Compound, Symmetry, Case, Theory, Remark, Result
Ni2FeMn, Pmmm, -, GGA-PBE, -, electronic DOS in a window of about ±0.4 eV centered on the Fermi energy 0.827 states/eV per atom; largest on-site spin moment 3.271 Bohr magnetons
SnGa2CdSb4, Cm, fixed CdAl2SnSb4 cell, GGA-PBEsol, -, ⟨dNN⟩ 2.693 Å; mean distance d_avg of the 4 nearest atoms from the Ga site 2.694 Å
SnAl2BaO6, R32, at 4.5 GPa, GGA-PBE, -, volume 11.1 A^3/atom
TiSnS2Se2, -, sheet, HSE, doubtful: this k-mesh is coarse for a metal, E_vac − EF 6.22 eV
Y2Cs2S3O, Pm, -, GGA-PBE, doubtful, directionally averaged hole effective mass (harmonic mean) 0.695 m_0
RuTiSr2O6, I4/m, "biaxial ε∥ = +2.4%, (001) plane", GGA-PBE, -, calculated band gap Eg 0.00 eV
Zn2Pb4Se4TeS, Amm2, -, GGA-PBEsol, doubtful, electronic DOS in a window of about ±0.4 eV centered on the Fermi energy 0.082 states/eV per atom
Hf2Ba2O5S, Pmmm, -, WC, doubtful: it includes the strain energy of another functional's geometry, ΔHf -2.99 eV atom⁻¹
AlBN2, Cm, "(001) biaxial strain, ε∥ = +1%, ε⊥ = 0", GGA-PBE, -, ⟨dNN⟩ 1.598 Å; smallest first-neighbour distance of aluminum 1.872 Å; longest Al–neighbour distance in the first coordination sphere 2.173 Å
Pt3Ta5Si8, Pm, -, r²SCAN, -, a-axis lattice constant 6.599 Å; lattice parameter b 3.534 Å; lattice constant c 10.37 Å; mass per unit volume 11.80 g/cm3; ⟨dNN⟩ 2.479 Å; lattice angle β of the conventional cell 94.38 deg
SbAgSn2In2, P-6m2, -, GGA-PBEsol, -, volume 24.6 A^3/atom
SnTi2S6, P-3m1, -, rev-vdW-DF2, -, ΔHf -1.15 eV atom⁻¹
TiSSe, -, sheet, PET-MAD-S 1.6 (machine-learned potential), -, average two-dimensional elastic modulus E2D 64.56 N/m
AlGa3P2Sb2, P3m1, -, optB88-vdW, -, electronic DOS in a window of about ±0.2 eV centered on the Fermi energy 0.058 states/eV per atom
NbTaCN, P3m1, "biaxial ε∥ = +2.4%, (0001) plane", GGA-PBE, -, volume 13.9 A^3/atom
ZnIn2SnO6, P-6m2, -, HSE, -, calculated direct band gap 0.204 eV